We ran LDA on r2SCAN+rVV10 geometries on a shorted capacitor of wurtzite Ga0.67Sc0.33N (0001) between Ag(111) electrodes (8 cation planes thick, ordered alloy with zigzag chains of the rarer cation, fcc Ag strained to fit the film, abrupt single-domain model) (remark: the same calculation in HSE06 missed its lab check) and found that its n-type SBH (polarization away from the interface) is 2.16 eV, its electron Schottky barrier height with polarization pointing toward the interface is 1.44 eV, its p-type Schottky barrier with polarisation pointing away from the interface is 0.90 eV and its p-type Schottky barrier with polarisation pointing towards the interface is 1.61 eV.
We ran RPBE on r2SCAN+rVV10 geometries on the IrAl/Ga$_{0.67}$Sc$_{0.33}$N/IrAl stack in short circuit ((0001)-oriented wurtzite film, Al-terminated (001) electrodes) (8 cation layers thick, ordered alloy with zigzag minority-cation chains, CsCl-type IrAl strained to match the film, abrupt interfaces, single domain) (remark: the same calculation in HSE06 missed its lab check) and found that its n-type SBH (polarization away from the interface) is 0.56 eV, its electron Schottky barrier height with polarization pointing toward the interface is 1.72 eV, its p-type Schottky barrier with polarisation pointing away from the interface is 2.64 eV and its p-type Schottky barrier with polarisation pointing towards the interface is 1.48 eV.
When the TiN/Al$_{0.67}$Sc$_{0.33}$N/TiN stack in short circuit ((0001)-oriented wurtzite film, Ti-terminated (111) electrodes) (8 cation planes thick, ordered alloy with zigzag chains of the rarer cation, rock-salt TiN strained to fit the film, abrupt single-domain model, with 1/3 N removed and 1/3 O added for each outermost cation at its top interface, polarized toward the top interface) is calculated with r2SCAN+rVV10 (remark: the same calculation in HSE06 missed its lab check; the electrode is strained by up to 5.6%), the n-type SBH (polarization away from the interface) is 0.64 eV, the electron Schottky barrier height with polarization pointing toward the interface is 0.79 eV, the p-type Schottky barrier with polarisation pointing away from the interface is 2.67 eV and the p-type Schottky barrier with polarisation pointing towards the interface is 2.52 eV.
We ran RPBE on r2SCAN+rVV10 geometries on a (100) slab of the tetragonal P42/nmc polymorph of HfO$_2$ between short-circuited Ir(110) capacitor plates (8 cation planes thick, polar-phase lattice imposed, pseudocubic Miller indices, fourfold axis in the interface plane along the polar phase's long axis, fcc iridium strained to the film, atomically sharp single-domain model) (remark: the same calculation in HSE06 missed its lab check) and found that its mean electron SBH of the two contacts is 2.05 eV and its two-interface average hole barrier Φ$_h$ is 2.67 eV.
We ran r2SCAN+rVV10 on a shorted MIM capacitor with a wurtzite AlN(0001) dielectric and Pt(111) electrodes (8 cation planes thick, fcc Pt strained to fit the film, abrupt single-domain model, with 1/3 N removed for each outermost cation at its top interface, polarized toward the top interface) (remark: the same calculation in HSE06 missed its lab check; an electrode reconstructed) and found that its n-type SBH (polarization away from the interface) is 3.41 eV, its electron Schottky barrier height with polarization pointing toward the interface is 1.41 eV, its p-type Schottky barrier with polarisation pointing away from the interface is 1.46 eV and its p-type Schottky barrier with polarisation pointing towards the interface is 3.46 eV.
We ran LDA on r2SCAN+rVV10 geometries on an MFM capacitor of o-phase (Pca21) Hf$_{0.5}$Zr$_{0.5}$O$_2$ (001) with its ZrN(001) top and bottom electrodes shorted (8 cation monolayers, chemically ordered, rocksalt ZrN epitaxially strained to the ferroelectric, atomically sharp interfaces, monodomain, P referenced to the Fm-3m fluorite phase) (remark: the same calculation in HSE06 missed its lab check) and found that its n-type SBH (polarization away from the interface) is 1.01 eV, its electron Schottky barrier height with polarization pointing toward the interface is 0.98 eV, its p-type Schottky barrier with polarisation pointing away from the interface is 2.98 eV and its p-type Schottky barrier with polarisation pointing towards the interface is 3.01 eV.
When a tetragonal PbTiO$_3$(001) thin film (space group P4mm) with platinum (001) top and bottom electrodes shorted together (17 cation planes, PbO termination, platinum (fcc) strained to fit the film, abrupt single-domain model, barium replacing every outermost cation at the top interface, polarization pointing away from the top) is calculated with TASK on r2SCAN+rVV10 geometries (remark: the same calculation in HSE06 missed its lab check), the n-type SBH (polarization away from the interface) is 1.88 eV, the electron Schottky barrier height with polarization pointing toward the interface is 1.14 eV, the p-type Schottky barrier with polarisation pointing away from the interface is 0.66 eV and the p-type Schottky barrier with polarisation pointing towards the interface is 1.40 eV.
When a shorted MIM capacitor with a wurtzite Zn$_{0.67}$Mg$_{0.33}$O(0001) dielectric and Au(111) electrodes (film: 8 cation layers, single domain, alloy ordering: zigzag minority-cation chains, electrodes: FCC Au strained to film, interfaces: abrupt) is calculated with PBEsol with a finer k-mesh on r2SCAN+rVV10 geometries (remark: the same calculation in HSE06 missed its lab check; an electrode reconstructed; a band edge may be pinned at the Fermi level), the n-type SBH (polarization away from the interface) is 0.76 eV, the electron Schottky barrier height with polarization pointing toward the interface is 0.28 eV, the p-type Schottky barrier with polarisation pointing away from the interface is 0.88 eV and the p-type Schottky barrier with polarisation pointing towards the interface is 1.36 eV.
We ran PBEsol with a finer k-mesh on r2SCAN+rVV10 geometries on the TiN/Al$_{0.86}$B$_{0.14}$N/TiN stack in short circuit ((0001)-oriented wurtzite film, Ti-terminated (111) electrodes) (8 cation planes across the film, ordered cation sublattice with zigzag chains of the minority species, film's in-plane lattice imposed on NaCl-type TiN, no domain walls) (remark: the same calculation in HSE06 missed its lab check; an interface reacted) and found that its n-type SBH (polarization away from the interface) is 1.53 eV, its electron Schottky barrier height with polarization pointing toward the interface is 1.93 eV, its p-type Schottky barrier with polarisation pointing away from the interface is 2.90 eV and its p-type Schottky barrier with polarisation pointing towards the interface is 2.50 eV.
When a shorted capacitor of tetragonal (P4mm) PbZr0.5Ti0.5O3 (001) between Ir-ended IrAl(001) electrodes (16 cation planes thick, ending in (Zr,Ti)O2 below and PbO above, ordered alloy, CsCl-type IrAl strained to fit the film, abrupt single-domain model, polarized away from the top interface) is calculated with RPBE on r2SCAN+rVV10 geometries (remark: the same calculation in HSE06 missed its lab check; the electrode is strained by up to 5.7%; carriers spilled into the film in r2SCAN+rVV10, so barriers and fields reflect a pinned band edge, not the interface), the n-type SBH (polarization away from the interface) is 1.17 eV, the electron Schottky barrier height with polarization pointing toward the interface is -0.24 eV, the p-type Schottky barrier with polarisation pointing away from the interface is 1.34 eV and the p-type Schottky barrier with polarisation pointing towards the interface is 2.75 eV.
When a tetragonal PbZr$_{0.5}$Ti$_{0.5}$O$_3$(001) thin film (space group P4mm) with silver (001) top and bottom electrodes shorted together (16 cation planes thick, ending in (Zr,Ti)O2 below and PbO above, ordered alloy, fcc Ag strained to fit the film, single domain, polarized toward the top interface) is calculated with r2SCAN+rVV10 (remark: the same calculation in HSE06 missed its lab check; sensitive to the k-mesh), the n-type SBH (polarization away from the interface) is 1.99 eV, the electron Schottky barrier height with polarization pointing toward the interface is 1.24 eV, the p-type Schottky barrier with polarisation pointing away from the interface is 0.82 eV and the p-type Schottky barrier with polarisation pointing towards the interface is 1.57 eV.
When a tetragonal PbZr$_{0.5}$Ti$_{0.5}$O$_3$(001) thin film (space group P4mm) with palladium (001) top and bottom electrodes shorted together (17 cation monolayers, PbO-terminated, ordered alloy, fcc Pd electrodes pseudomorphically strained to the film, single domain) is calculated with LDA on r2SCAN+rVV10 geometries (remark: the same calculation in HSE06 missed its lab check; an interface reacted), the n-type SBH (polarization away from the interface) is 1.51 eV, the electron Schottky barrier height with polarization pointing toward the interface is 1.72 eV, the p-type Schottky barrier with polarisation pointing away from the interface is 0.82 eV and the p-type Schottky barrier with polarisation pointing towards the interface is 0.61 eV.